Al2NP (Pmc21), (010) biaxial strain, ε = -3%; PET-OMat-S (machine-learned potential); direction-averaged lattice contribution to the thermal conductivity at 300 K: 47.80 W m⁻¹ K⁻¹; isotopically pure lattice thermal conductivity κ_pure at 300 K, averaged over x, y and z: 47.81 W m⁻¹ K⁻¹
GaPOSeS2 (P1); r²SCAN+D3(BJ) (remark: doubtful); mh* (harmonic average over directions): 1.372 m_0
AlVO4 (C2/m); r²SCAN+D3(BJ); computed direct band gap: 2.750 eV
Ta3Si4 (I4/mmm); r²SCAN; E_f: -0.33 eV atom⁻¹
Na4Ag2PSb (Amm2); r²SCAN; lattice constant a: 5.640 Å; cell parameter along the b axis: 8.955 Å; lattice constant c: 7.565 Å; mass per unit volume: 4.002 g/cm³; average nearest-neighbour interatomic distance: 2.786 Å
CsHO (Cmc21); r²SCAN; mean atomic volume: 18.6 Å^3/atom
Y4O (Pm-3m); r²SCAN; mean atomic volume: 24.4 Å^3/atom
Cs3KH4 (Cmmm); r²SCAN (remark: doubtful); mh* (harmonic average over directions): 0.782 m_0